1. Al6As3P2Sb (P-4m2): r2SCAN meta-GGA mass density 3.423 g/cm3, avg. NN distance rNN 2.446 Å, lattice parameter a 4.027 Å, lattice parameter c 17.06 Å, ⟨dNN⟩ (Al site, 4-fold coordination) 2.466 Å
2. MoNiP2 (P6_3/mmc): vdW-DF2 enthalpy of formation -0.37 eV per atom